amorphous GaZnO_x (Ga/Zn = 1/2), O atom (neighbours Ga at 1.86 Å (which has 4 O), Zn at 1.91 Å (4 O), Zn at 1.93 Å (4 O); 2.41 Å from the defect) at interstitial H (charge -1; as H on metal; nearest metals Zn at 1.6 Å, Zn at 1.6 Å, Zn at 2.6 Å, Zn at 2.8 Å and Zn at 3.5 Å) / HSE06 ΔSCF on r2SCAN geometries (remark: not checked against measurements; a learned potential made the glass; usually not the lowest form at this charge; includes a lasting rearrangement of the glass; without the cell's charged background, about 0.2 eV higher per unit of positive charge) / O 1s core-level binding energy shift relative to the O average in the defect-free film: -0.15 eV
amorphous InGaZnO4 of low density (4.75 g/cm³), O atom (neighbours Ga at 1.84 Å (which has 4 O), In at 2.10 Å (4 O), In at 2.15 Å (6 O); 2.65 Å from the defect) at an O vacancy (charge 0; the missing O was bonded to 1 In, 1 Ga and 2 Zn; nearest metals Zn at 2.1 Å, Ga at 2.2 Å, In at 2.3 Å, Zn at 2.4 Å and Zn at 3.0 Å) / LAK ΔSCF on r2SCAN geometries (remark: not checked against measurements; a learned potential made the glass) / O 1s core-level binding energy shift relative to the O average in the defect-free film: 0.12 eV